Calculated properties

Task: estimate the r²SCAN result for In₂Al₃N₃P₂ [No. 160] (-1.5% [0001] uniaxial strain).
Answer: lattice constant a 3.530 Å, lattice constant c 44.05 Å, density 4.344 g/cm³, mean distance to the nearest neighbour 2.058 Å, shortest distance from N to its first shell of neighbours 1.873 Å and longest distance from N to its first shell of neighbours 2.167 Å

Task: estimate the GGA-PBEsol result for Mg₂Pt₉Ir [No. 123] (remark: doubtful).
Answer: largest spin moment on one atom 0.381 μB

Task: estimate the HSE result for LaInZnTe₃ [No. 63].
Answer: lattice constant a 4.471 Å, lattice constant b 15.44 Å, lattice constant c 12.06 Å, density 5.600 g/cm³ and mean distance to the nearest neighbour 2.908 Å

Task: estimate the HSEsol result for Li₂MgCoN₂ [No. 160] (remark: not the ground state).
Answer: largest spin moment on one atom 2.485 μB

Q: What does BEEF-vdW give for Ba₃CaPb₂O₉ [No. 164] (remark: doubtful: it includes the strain energy of another functional's geometry)?
A: The formation energy is -1.87 eV per atom.

Task: estimate the MACE-MPA-0 (machine-learned potential) result for Ni₄InSn₂Sb [No. 139].
Answer: formation energy 0.09 eV per atom

Q: What does MACE-MPA-0 (machine-learned potential) give for Mo₂N (dimolybdenum nitride) [No. 162]?
A: The bulk modulus is 290 GPa.
When Mo2N (phase not stated) is measured, the bulk modulus is 301 GPa.

Q: What does GGA-PBEsol give for ordered Hf₀.₇₅Ti₀.₂₅Fe [No. 123]?
A: The lowest optical phonon at the zone centre (negative if imaginary) is 56.95 cm⁻¹.

Task: estimate the PET-OMat-S (machine-learned potential) result for ScIn3C3 [P63/mmc].
Answer: volume 15.8 Å³ per atom

Task: estimate the GGA-PBEsol result for AgAu₂In [No. 36].
Answer: formation energy -0.07 eV per atom

Q: What does TPSS give for Ba₂ScBiO₆ [No. 225]?
A: The theoretical smallest direct gap is 1.864 eV.

Q: What does r²SCAN give for NbZnNO [No. 129]?
A: The theoretical band gap is 0.00 eV.